Calculated properties

Crystal  Theory  Remark  Result
R-3m LaCuO2(01-12) on top of Pa-3 PtAs2(100)  r²SCAN+rVV10  -  W_sep 0.874 J m⁻²; minimum distance across the interface d_min 1.85 Å; interface dipole barrier -2.34 eV
P-3m1 SrZn2As2(10-11) contacted by P6_3/mmc La(0001), lattice match 3  r²SCAN+rVV10 with HSE06 band edges  this method failed a lab check: a barrier's change between two metals on one substrate  n-SBH 0.241 eV; p-SBH 0.847 eV
Fd-3m CoCr2O4(110)/Pn-3m Cu2O(110) interface  r²SCAN+rVV10 with HSE06 band edges  -  valence band discontinuity ΔEv (positive if higher in the film) -1.10 eV; conduction band discontinuity ΔEc (positive if higher in the film) 0.796 eV
P4/nmm ThOSe(001)/P4mm BaTiO3(100) interface  r²SCAN+rVV10 with HSE06 band edges  -  valence band discontinuity ΔEv (positive if higher in the film) 0.267 eV; conduction band discontinuity ΔEc (positive if higher in the film) -1.71 eV
Zr5Si3/CdZnTe2(001) metal-semiconductor junction  r²SCAN with HSE06 band edges  this method failed a lab check: a barrier's change between two contacts on one III–V crystal; this method failed a lab check: a barrier's change between two nitrides or other such compounds on Si or Ge  n-SBH 0.741 eV; p-SBH 0.736 eV
2D heterostructure SnS2/MoS2  r²SCAN+rVV10 with HSE06 band edges  this method failed a lab check: barrier for holes  valence band discontinuity ΔEv (positive if higher in the bottom layer) 1.14 eV
P-3m1 MgI2(01-11) on R-3m NaYS2(10-14), fit 2  r²SCAN+rVV10  -  W_sep 0.483 J m⁻²; minimum distance across the interface d_min 2.49 Å; interface dipole barrier 1.06 eV
Fm-3m SrO(100)/P4_2/nmc HfO2(001) interface, lattice match 2  r²SCAN+rVV10 with HSE06 band edges  -  valence band discontinuity ΔEv (positive if higher in the film) 2.65 eV; conduction band discontinuity ΔEc (positive if higher in the film) 1.12 eV
Fm-3m TaC(100) on C2/c LuNbO4(110)  r²SCAN+rVV10 with HSE06 band edges  this method failed a lab check: a barrier's change between two metals on one substrate  n-SBH 1.09 eV; p-SBH 4.11 eV
P6_3/mmc Mg(0001) on top of Fm-3m NdSb(100)  r²SCAN+rVV10  -  W_sep 0.933 J m⁻²; minimum distance across the interface d_min 2.86 Å; contact potential difference Φ(film) − Φ(substrate) -0.120 eV
I4/mmm Na2HgO2(001)/Pnma Rb2ZnCl4(001) interface, lattice match 2  r²SCAN+rVV10 with HSE06 band edges  -  valence band discontinuity ΔEv (positive if higher in the film) 2.80 eV; conduction band discontinuity ΔEc (positive if higher in the film) -0.370 eV
R-3m SmSI(0001) on top of R-3m Ba3Nb2O8(0001)  r²SCAN+rVV10  -  W_sep 0.207 J m⁻²; minimum distance across the interface d_min 3.58 Å; interface dipole barrier 0.342 eV